Calculated properties

Sn3Ge4Si (Pmn2_1)
functional: Boltzmann equation in r2SCAN+rVV10
remark: without scattering by electrons
ratio of largest to smallest principal lattice thermal conductivity at 300 K from the phonon Boltzmann equation at the r²SCAN level: 1.15
lattice thermal conductivity along the least conductive direction at 300 K (BTE, r2SCAN): 19.83 W/m-K
mean phonon thermal conductivity κph at 300 K calculated using r2SCAN with van der Waals corrections: 21.2 W/m-K

Gd2CuTiO6 (P2_1/c)
functional: HSE06, on the structure from r2SCAN+U, of the electrons alone, at long wavelengths
optical refractive index: 2.219
birefringence magnitude: 0.075

CdIn4P4Se (R3m)
functional: r2SCAN+rVV10
volume: 26.0 Å³ per atom

BiRhTe (P2_13), temperature: 600, bands: hse06, carriers: electrons, doping: 19
functional: r2SCAN's bands fitted to HSE06's (with spin-orbit coupling)
Eg used (HSE06+SOC): 0.27 eV

WB2S4 (P3m1)
functional: r2SCAN+rVV10
bulk modulus B0: 60 GPa

BeAl3As3Te (Pmn21)
functional: HSEsol
theoretical electronic band gap: 2.22 eV

Be4B6O12S (P6_3mc)
functional: DD-r2SCANH
theoretical electronic band gap: 9.06 eV

BaZrTe3 (Pnma), wavelength: 248
functional: HSE06 with independent particles
HSE06 absorption coefficient at 248 nm: 82.24 per μm
ε∞ (HSE06-IPA): 12.20